| Crystal | System | Functional | Remark | Base-10 logarithm of the per-site rate (s⁻¹, per free site) of barrier crossing from the gas at 1 Torr and 300 °C | Base-10 logarithm of the per-site rate (s⁻¹, per free site) of barrier crossing from the gas at 1 Torr and 400 °C | Base-10 logarithm of the per-site rate (s⁻¹, per free site) of barrier crossing from the gas at 1 Torr and 500 °C | log10 k (s⁻¹) for barrier crossing from the adsorbed state, 300 °C | log10 k (s⁻¹) for barrier crossing from the adsorbed state, 400 °C | log10 k (s⁻¹) for barrier crossing from the adsorbed state, 500 °C |
|---|---|---|---|---|---|---|---|---|---|
| Ge(001)-(2×1) with all other surface sites capped by Cl | reaction SiH3Cl(g) → SiH3* + Cl* (dissociative adsorption) at the two atoms of one dimer (bare Ge and bare Ge), A = 2.56 nm² per surface cell | transition-state theory on r²SCAN+rVV10 | this method missed its lab check on barriers | 2.2 | 2.2 | 2.1 | 7.0 | 7.7 | 8.3 |